DFT results

A P atom (bonded to O and 3 Cl) of intact adsorbed POCl3 on clean Cu(111) (surface coverage 1.14 nm⁻²) was studied in r2SCAN+rVV10 (remark: at best metastable, as a reacted form is lower), where its bond length P-O equals 1.47 Å, its shortest bond length P-Cl equals 1.99 Å, its longest bond length P-Cl equals 2.00 Å and its height above the adsorbate-free surface's top heavy atom equals 3.3 Å.